At the r2SCAN+rVV10 level, amorphous As40Se60 (remark: a learned potential made the glass) shows a density (d) of 4.395 g cm⁻³, a Young's modulus of 15.1 GPa, a ⟨CN⟩ of 2.40 and a formation energy E_f of -0.0329 eV per atom. According to r2SCAN+rVV10, amorphous La50Y50 oxide (remark: a learned potential made the glass) has a density (d) of 5.630 g cm⁻³, a Young's modulus of 88.9 GPa, an average cation coordination number of 6.09, a mean nearest-neighbour bond distance of 2.364 angstrom and a formation energy E_f of -3.71 eV per atom.